| compound | case | method | remark | activation free energy at 25 °C (largest rise from the reactants or any earlier minimum) [kJ/mol] |
|---|---|---|---|---|
| splitting of the Si–O linkage of SiF3-OSi(NH2)3 (a molecular model of silicon oxynitride) by the F⁻ anion in aqueous media | 3 added explicit waters, c(etchant) = 1 mol/L, associative path instead of the lowest path located | PBE0-D3(BJ)/SMD//B3LYP-D4 | this method missed its lab check; rough, as a constrained structure stands in for a saddle | 51.0 |